When Cs2Mg2(SO4)3 (space group P6_3, hexagonal) is calculated with DD-r2SCANH with spin-orbit coupling, the calculated band gap is 9.72 eV.
When V2Si (space group I422, tetragonal) is calculated with r²SCAN, the calculated band gap is 0.00 eV.